Computed values

| formula | system | theory | remark | highest zone-centre optical phonon frequency in the 40-atom cell without LO-TO splitting [cm-1] |
|---|---|---|---|---|
| perovskite SrTiO3 with 4 Sr replaced by Na and 4 Ti by Ta in a supercell of 8 formula units | one quasi-random cell, stress-free, space group P1 | PBEsol | not checked against measurements | 905 |